First-principles data

Ag4In2Sn in R-3m by r2SCAN (remark: doubtful: it includes the strain energy of another functional's geometry) → enthalpy of formation 0.1 eV atom⁻¹
ScZn4As2 in P42/mnm by LDA (remark: doubtful: it includes the strain energy of another functional's geometry) → enthalpy of formation -0.1 eV atom⁻¹